Simulation summary

formula	space group	case	theory	calculated band gap [eV]	experiment
tetragonal Ag$_4$Zr	I4/m	-	HSE06	0.00	-
orthorhombic BiCu$_6$SbTe$_8$	Amm2	-	HSE06	0.00	-
(11$\bar{2}$0)-oriented hexagonal NbHfCS surface	P$\bar{6}$m2	8.3 Å thick film	HSE06	0.00	-
monoclinic Ga$_4$InAl$_3$P$_6$Sb$_2$	Pm	-	HSE06	0.61	-
(11$\bar{2}$0)-oriented rhombohedral YLiPo$_2$ surface	R$\bar{3}$m	13.1 Å thick film	HSE06	1.63	-
tetragonal ZnNi$_2$Co	I4/mmm	-	HSE12	0.00	-
Ru$_2$LaB$_2$	-	(010)-cut slab, thickness: approx. 9 Å	HSE06	0.00	-
orthorhombic CaSrGeO$_4$	Cmcm	-	HSE06	4.81	-
MgMnF4	C2/c	(110) surface, 9.2 Å film	HISS	6.24	-
monoclinic NbHf$_2$Te$_6$	C2/m	two-dimensional (2D) nanosheet, 1-layer	rVV10	0.00	-
cubic Ba$_2$P	Fd$\bar{3}$m	-	r2SCAN+D3(BJ)-ATM+SOC	0.00	-
(001)-oriented cubic PuSb surface	Fm$\bar{3}$m	12.3 Å thick film	WC	0.00	-
(10$\bar{1}$0)-oriented hexagonal Y$_3$CBi surface	P6$_3$/mmc	5.8 Å thick film	HSE06	0.00	-
TiIrAl2	-	(100) film, about 8 Å thick, with Si for the outermost Al	HSE06	0.00	-
SrCu4Ga4	I4/m	-	r²SCAN	0.00	-
ZnAu$_2$MgBa	-	(100)-cut slab, ~9 Å thick, outermost Au replaced by Pd	HSE06	0.00	-
monoclinic PbGe$_3$STe$_2$Se	Cm	-	HSE06	0.73	-
NiTi$_2$	-	(101)-cut slab, slab thickness ca. 14 Å, Miller indices {310} referred to the underlying cubic lattice	r²SCAN	0.00	-
(11$\bar{2}$0)-oriented rhombohedral Al$_3$PtRu$_4$Ti$_2$ surface	R3m	4.3 Å thick film	PBEsol	0.00	-
triclinic Sn$_2$Mg$_2$Li$_4$SeS$_7$	P1	-	PBE0	4.23	-
In$_3$PtY$_4$	-	(110)-cut slab, film thickness ~10 Å, plane indexed on the ordered lattice, La replacing the outermost Y atoms	HISS	0.00	-
(010)-oriented monoclinic SnPb$_2$MgSe$_4$ surface	C2/m	4.2 Å thick film	HSE12	2.65	-
orthorhombic Nb$_2$ZrC$_2$	Immm	-	BEEF-vdW	0.00	-
LiMg3Rh4Zn4	Cm	-	HSE06	0.00	-
ZnBi2F8	C2/m	(010) surface, 7.3 Å film	PBEsol	4.32	-
trigonal Ga$_2$Cu$_2$MgSr	P$\bar{3}$m1	-	SG4	0.00	-
(101)-oriented tetragonal ZnSe surface	P4$_2$/mnm	10.4 Å thick film	HSEsol	2.87	bulk ZnSe (F-43m): band gap 2.6 eV (300 K)
orthorhombic Ge$_3$O$_4$	Pbam	-	HSE06	2.43	-
orthorhombic MoNbSe$_4$	Pmma	-	HSE06+D3(BJ)	0.00	-
triclinic Al$_5$Sc$_3$Y$_{16}$O$_{36}$	P1	-	HSE06	5.55	-
tetragonal Zn$_3$BeSe$_4$	I$\bar{4}$2m	-	r²SCAN	2.47	-
Au$_2$LaCa$_2$	-	(101)-cut slab, approximately 8 Å thick, indexed in the unit cell of the ordered structure	PBEsol	0.00	-